[G0W0@ωB97X-D3(BJ)//ωB97X-D3(BJ)] gaseous B(NMe3), name: (trimethylamine)boron (remark: not checked against measurements): vertical ionization energy from occupied level 13 (counted from the HOMO, degenerate levels as one) = 30.3 eV
[optB86b-vdW on r2SCAN geometries] ScAl in Pm-3m, K diffusing by the vacancy mechanism, substitutional on the Al site, paired with an Al vacancy, chemical potentials limited by the elemental phases or spontaneous vacancy formation, competing compounds neglected (remark: the same calculation in r2SCAN missed its lab check; the whole cell distorts, so it may depend on the cell's size; diffusion in real samples may be far faster): activation energy of diffusion with equilibrium vacancies, Sc-rich = 2.61 eV, activation energy of diffusion with equilibrium vacancies, Al-rich = 3.56 eV
[ωB97M-V/SMD//B3LYP-D4] aqueous cleavage of the Zn-O bond of Zn(OH)(H2O)2-OIn(OH)2(H2O) (a cluster model of an oxide of In, Ga, Zn or Sn, such as IGZO or ITO) by water, pure-water hydrolysis, 3 explicit water molecules added (remark: this method missed its lab check; includes the metal's uptake of water; the metal may hold too few waters; forms with a further bridge, which can be much lower, were left out): reactant-complex free energy at 25 °C, referenced to the free reactants = -18.9 kJ/mol, G(TS) − ΣG(isolated reactants) for Zn–O bond cleavage at 25 °C = 18.8 kJ/mol, ΔG of the product complex vs. separated reactants (25 °C) = 2.9 kJ/mol
[HISS] diamond cubic Si in Fd-3m, Sn on Si's site next to Zn on Si's site, net spin 1 μB at charge -1 and 0 μB at charge -2 (remark: this method missed its lab check): (2-/-) charge transition level above the VBM = 1.12 eV, (2-/-) charge transition level below the CBM = 0.30 eV
[rev-vdW-DF2//r2SCAN+rVV10] OH-terminated SiO2(101) (α-cristobalite, single silanols, 4.9 OH nm⁻²), etch step (*CH2)Si(CH3)3 + HF(g) → *CH3 + SiF(CH3)3(g) (HF breaking the last Si-C back bond), 1.63 nm² slab model (remark: not checked against measurements): adsorption energy of the pre-reaction complex (negative if exothermic) = -0.63 eV, energy of reaction for infinitely separated reactants and products = -1.18 eV, E(separated products) − E(separated reactants) at the best site found = -1.26 eV, adsorbed product complex energy with respect to the isolated reactants = -1.78 eV, desorption energy E_des of the volatile product = 0.59 eV
[BEEF-vdW on rev-vdW-DF2 geometries] pristine anatase TiO2(101), ordered monolayer of the phosphonic acid C11H23O3P (R-PO(OH)2 → RPO3H* + H*, R = undec-10-enyl, H* on a surface anion) (remark: not checked against measurements; a small difference, which magnifies errors; at one density or more, protons moved, so the layer isn't quite the equation's product): energy change per molecule added on taking the packing density from 3.45 to 5.17 per nm² (negative if energy is released) = -1.0 eV
[rev-vdW-DF2] bare TiN(100), ordered monolayer of the phosphonic acid C11H25O4P (R-PO(OH)2 → RPO3H* + ½ H2, R = 11-hydroxyundecyl), 4.48 molecules per nm², 2 per cell (remark: this kind of calculation missed its lab check): monolayer thickness (top atom of the uncoated surface to top atom of the molecules, excluding H) = 15.0 Å
[HSE06] HfSiO4 in I41/amd, Y on Hf's site next to Y on Hf's site, charge 0, spin 1, about C2h symmetry, nucleus: Y with 8 O at 2.13 to 2.45 Å, part of the defect, 2.35 Å from the atom with the most spin, mean of 2 alike (remark: the isotropic part lacks core polarization): ⁸⁹Y hyperfine A-tensor eigenvalue of smallest magnitude = 3.31 MHz, ⁸⁹Y hyperfine A-tensor eigenvalue of second-largest magnitude = 3.34 MHz, ⁸⁹Y hyperfine A-tensor eigenvalue of largest magnitude = 3.59 MHz
[LDA] Nd-doped monoclinic ZrO2 (P21/c) with Nd on 6.25% of cation sites and charge-compensating vacancies on 1.56% of O sites, epitaxially strained to the (001) plane of the polar phase at 0% biaxial strain, in its own lowest-energy orientation, single Zr30Nd2O63 SQS (remark: not checked against measurements): energy above the polar Pca2_1 film = -14.6 meV per formula unit
[LAK on r2SCAN geometries] amorphous indium gallium oxide with an atomic In:Ga ratio of 1:1, Ga atom (with a share of the trapped electrons; neighbours O at 1.93, 1.96 and 2.00 Å; nearest metal In at 2.80 Å; 1.57 Å from the defect) at an O vacancy (charge 0; the missing O was bonded to 3 In and 1 Ga; nearest metals Ga at 1.6 Å, In at 2.1 Å, In at 2.6 Å, In at 2.6 Å and Ga at 3.6 Å) (remark: such values missed their lab check; a learned potential made the glass; the sign means little, as η is near 1): ⁷¹Ga quadrupole coupling C_Q (eQV_zz/h) = -17.3 MHz, η (EFG) = 0.87
[r²SCAN] niobium arsenide (NbAs) in I41md, freestanding 2.95 nm thick membrane with (001) surface orientation, made, asymmetric slab of 20 atomic layers, ordered F adlayer (8.3 atoms/nm²) on the Nb-terminated top surface, 300 K, transport along the lower-conductivity in-plane <100> direction (remark: not checked against measurements; for the clean film: magnetic here, unlike the bulk, perhaps spuriously): ballistic conductance relative to the clean film along the same crystal direction = 0.804
[r²SCAN] Ca-doped Pbcn HfO2 with 3.12% of the cation sites substituted, charge-compensating vacancies on 1.56% of the O sites and additional uncompensated vacancies on 3.12% of the O sites, zero pressure, one Hf31CaO61 SQS (remark: not checked against measurements): computed VBM–CBM gap (counting any defect levels) = 1.25 eV
[r2SCAN+rVV10] free-standing GeO2(110) thin film (rutile, P42/mnm, 6 cation layers), unpassivated slab, 2×1 in-plane supercell, 1 Hf in place of Ge per 36 Å², dopants in the second cation plane (remark: not checked against measurements; the k-mesh can miss a band edge): ionization potential (IP) at the face nearest the dopants = 8.14 eV, far-side ionization potential (IP) = 8.21 eV, E_vac − E_CBM at the surface near the dopants = 5.97 eV, E_vac − E_CBM at the far surface = 6.04 eV, computed VBM–CBM gap (counting any surface states) = 2.17 eV
[G0W0@ωB97X-D3(BJ)//ωB97X-D3(BJ)] gaseous CuCp(C2Me2), name: (2-butyne)(cyclopentadienyl)copper (remark: not checked against measurements): vertical ionization energy from occupied level 19 (counted from the HOMO, degenerate levels as one) = 22.5 eV, vertical ionization energy from occupied level 20 (counted from the HOMO, degenerate levels as one) = 24.2 eV, vertical ionization energy from occupied level 21 (counted from the HOMO, degenerate levels as one) = 25.5 eV, vertical ionization energy from occupied level 22 (counted from the HOMO, degenerate levels as one) = 26.1 eV
[RPBE + harmonic transition-state theory on rescaled rev-vdW-DF2 geometries and vibrations] outward diffusion of C at the Al-terminated Al3Ti(110) surface, 1.4 C atoms/nm², from its most stable site 2.15 to 5 Å deep to that up to 2.15 Å deep (remark: not checked against measurements; a whole plane shifted sideways, so it may depend on the slab's size): log₁₀ rate constant (s⁻¹) at 200 °C = -5.8, log₁₀ rate constant (s⁻¹) at 300 °C = -2.5, log₁₀ rate constant (s⁻¹) at 400 °C = -0.1
[LAK on r2SCAN geometries] amorphous In-Ga oxide (In:Ga = 1:5), H atom (neighbours Ga at 1.54 Å (which has 4 O); nearest O at 2.47 and 2.50 Å) at interstitial H (charge -1; as H on metal; nearest metals Ga at 1.5 Å, Ga at 2.3 Å, Ga at 2.9 Å, Ga at 3.3 Å and In at 3.4 Å) (remark: such values missed their lab check, which had only other elements; a learned potential made the glass; usually not the lowest form at this charge): ²H quadrupole coupling constant C_Q = 0.091 MHz, η (EFG) = 0.13
[PBEsol ΔSCF on r2SCAN+rVV10 geometries] bare NiSi(010), in the setting Pnma, whose b is the shortest axis, surface Ni atom (bonded to 6 Si, and to Ti of the adsorbate; 1.5 Å below the adsorbate-free surface's top heavy atom; one of 2 alike) beside intact adsorbed TiI4, coverage 0.89 per nm² (remark: its lab check passed, but had no case like this; the thin slab distorts; the surface is metastable, as it has a lower form; partly dissociated, with a bond stretched by over 18%; at best metastable, as a reacted form is lower): Ni 2p3/2 core-level shift with respect to the substrate line = -0.40 eV
[HSE06] rutile stannic oxide in P42/mnm, complex of a F substitutional on O and a Ga substitutional on Sn, energetically preferred configuration in each charge state (remark: the supercell may bias an open shell's anisotropy; not checked against measurements): min eig(P_ij), elastic dipole tensor, q = +1, E_F − E_VBM = 0 (positive for expansion) = -13.6 eV, second-largest principal value of the elastic dipole tensor P_ij at q = +1 with the Fermi level at the valence band edge (positive sign for expansion) = -3.7 eV, elastic dipole tensor, max. principal value (q = +1, E_F at VBM, > 0 for expansion) = 7.7 eV
[HSE06] O_i point defect near the interface of a-HfO2 on a-In2O3, site 0.0 Å deep on the a-HfO2 side of interface 1, coordination 1 Hf + 2 O for q = +2, 2 Hf + 1 In for q = -2 (remark: one site in one model): total spin magnetic moment (q = 0) = 0.00 μB, nearest-neighbor distance of the O atom, to O, charge state 0 = 1.453 Å, IAO atomic charge of O for the defect in charge state 0 = -0.42 e
[ωB97M-V/SMD//B3LYP-D4] aqueous etching reaction in which HF acts with HCl to split the Si–N bond of Si(NHSiH3)2(NH2)-NHSiH3 (a model cluster for Si3N4), 1 M pre-complexed etchant, +3 explicit H2O, associative route (remark: this method missed its lab check): electronic energy of the silicon–nitrogen bond cleavage transition state (TS3) referenced to the infinitely separated reactants = -128.7 kJ/mol, relative electronic energy of the product complex (separated reactants set to zero) = -201.2 kJ/mol
[r2SCAN+rVV10] (0001)-oriented AlN with three-quarters of a monolayer of fluorine atoms, referenced to the topmost aluminum layer, surface F atom (bonded to Al, and to Mo of the adsorbate; 0.1 Å below the adsorbate-free surface's top heavy atom) beside intact adsorbed MoO2Cl2, 1.00 nm⁻² coverage (remark: the slab has an unscreened polarization field; a bond of the surface opens): F–Al bond length = 1.73 Å, surface–adsorbate F–Mo bond length = 2.27 Å
[r2SCAN+rVV10 on r2SCAN geometries] single interstitial Ga atom in a-HfO2, for q = 0, averaged over cells with only the lowest-energy site of each counted (remark: not checked against measurements; a learned potential made the glass; charge or spin leaves the guest in some cells; the glass settled further in some cells): solution energy referenced to bulk Ga = 1.90 eV, E_sol vs. isolated Ga atom = -1.13 eV
[PBEsol on HSE06 geometries] indium(III) phosphide (InP), Mn substitutional on In, charge -1, spin 5/2, about Td symmetry, nucleus: P with 1 Mn at 2.48 Å and 3 In at 2.54 Å, 2.48 Å from the atom with the most spin, mean of 4 alike (remark: the isotropic part lacks core polarization; in a test radical the isotropic part was over 25% off the all-electron value): isotropic hfcc a(³¹P) = 8.70 MHz, b(³¹P) (A∥ = a + 2b) = 0.93 MHz
[rev-vdW-DF2] CH2OH adsorbed on the ZrAl3(110) surface, D0₂₃ structure, Al-terminated (remark: this method missed its lab check): formation energy referenced to gas-phase CH4, H2O and H2 = 0.57 eV